We ran ωB97M-V//ωB97X-D3(BJ) on gaseous B(vinyl)2 (name: divinylboron) and found that its C 2p share of the extra electron's orbital in the relaxed anion is 60 %, its B 2p share of the extra electron's orbital in the relaxed anion is 33 %, its share of the extra electron's orbital in the relaxed anion that lies outside the free atoms' occupied shells is 4 % and its root-mean-square radius of the extra electron's orbital in the relaxed anion is 2.0 Å.
When gaseous Ni(C2H4)(CO)2 (name: dicarbonyl(ethylene)nickel) is calculated with ωB97M-V//ωB97X-D3(BJ), the C 2p share of the extra electron's orbital in the relaxed anion is 62 %, the O 2p share of the extra electron's orbital in the relaxed anion is 19 %, the Ni 3d share of the extra electron's orbital in the relaxed anion is 5 %, the share of the extra electron's orbital in the relaxed anion that lies outside the free atoms' occupied shells is 14 % and the root-mean-square radius of the extra electron's orbital in the relaxed anion is 2.2 Å.
We ran ωB97M-V//ωB97X-D3(BJ) on gaseous CFClBr (name: bromochlorofluoromethyl radical) and found that its C 2p share of the extra electron's orbital in the relaxed anion is 32 %, its Br 4p share of the extra electron's orbital in the relaxed anion is 23 %, its C 2s share of the extra electron's orbital in the relaxed anion is 22 %, its Cl 3p share of the extra electron's orbital in the relaxed anion is 14 %, its F 2p share of the extra electron's orbital in the relaxed anion is 7 % and its root-mean-square radius of the extra electron's orbital in the relaxed anion is 1.8 Å.
We ran ωB97M-V//ωB97X-D3(BJ) on gaseous GaMe2(hfac) (name: (hexafluoroacetylacetonato)dimethylgallium) and found that its C 2p share of the extra electron's orbital in the relaxed anion is 63 %, its O 2p share of the extra electron's orbital in the relaxed anion is 28 %, its F 2p share of the extra electron's orbital in the relaxed anion is 5 % and its root-mean-square radius of the extra electron's orbital in the relaxed anion is 2.0 Å.
When gaseous C2HF3 (name: trifluoroethylene) is calculated with ωB97M-V//ωB97X-D3(BJ) (remark: the ion is at best metastable), the C 2p share of the extra electron's orbital in the relaxed anion is 63 %, the C 2s share of the extra electron's orbital in the relaxed anion is 13 %, the F 2p share of the extra electron's orbital in the relaxed anion is 12 %, the share of the extra electron's orbital in the relaxed anion that lies outside the free atoms' occupied shells is 12 % and the root-mean-square radius of the extra electron's orbital in the relaxed anion is 1.8 Å.